First-principles data

Compound	Space group	Theory	Calculated bandgap energy [eV]
tetragonal Al$_{2}$GeTe	I$\bar{4}$2d	DD-RSH-CAM with spin-orbit coupling	1.50